DFT results

- HfNb2Zr3GeSi2 (Amm2): r²SCAN average distance between Nb and its 11 nearest neighbours 3.020 Å